Simulation summary

A complex of B substituting for Si and Cu at an interstitial site in quartz (SiO2) (#154) (charge state +1, C1 symmetry) was studied in PBEsol at r2SCAN's lattice, where its interatomic distance d_B–O from the defect B, averaged over 2 adjacent O atoms equals 1.407 Å.